Simulation summary

formula & space group & case & method & result \\
\hline
LuCoGe2 & Cmcm & - & r2SCAN & real part of the dielectric function at 633 nm 2.5; imaginary part of the relative permittivity at 633 nm 11 \\
Co₃Ga & Immm, #71 & - & r2SCAN & width of the hyperbolic region 0.00 eV; mean interband ε″ (800–2500 nm) 25 \\
cyclotriborazane (B₃N₃H₁₂) & - & - & r2SCAN+rVV10 & energy separation between the two highest valence bands 0.00 eV \\
Fe6AlSn & P4/mmm & 119Sn Mössbauer spectrum & r2SCAN & Sn isomer shift relative to CaSnO₃ or SnO₂ 1.36 mm/s; quadrupole splitting ΔE_Q of Sn -0.13 mm/s; zz component of the Sn electric-field-gradient tensor in its principal axis system 1.60 ×10²¹ V/m²; quadrupole asymmetry parameter for tin 0.00 \\
Tl2Cr3Te6 & C2/m & - & r2SCAN+rVV10 & heat of formation -0.41 eV per atom \\
LiTlCdO₃ & P2₁/m, #11 & - & r2SCAN & E above hull 48 meV atom⁻¹; crystal binding energy relative to isolated atoms 3.43 eV per atom; theoretical density 8.30 g/cm^3; formation energy per atom including spin-orbit coupling -1.207 eV per atom \\
Ag₅SeF₄ & I4/m, #87 & - & r2SCAN & Im ε_inter at ħω = 0.5 eV 9.0; Im ε_inter at ħω = 0.75 eV 1.6; Im ε_inter at ħω = 1 eV 1.5; Im ε_inter at ħω = 1.25 eV 6.2; Im ε_inter at ħω = 1.5 eV 3.8; Im ε_inter at ħω = 2 eV 2.1 \\
Cs2PaBr2Cl4 & C2/m & - & r2SCAN+rVV10 & net spin moment 0.11 μB/atom \\